Calculated properties

compound & space group & system & method & calculated bandgap energy [eV] \\
\hline
TiV2C2 & R-3m & - & DFT-LDA & 0.00 \\
HfTaNbN3 & #156 & lattice parameters set to VTaNbN3 values & WC & 0.00 \\
ordered HfBr2.5Cl0.5 & #38 & - & r²SCAN & 0.23 \\
Sn3S5Te & P3m1 & on the lattice of Zr3S5Te & TM & 0.00 \\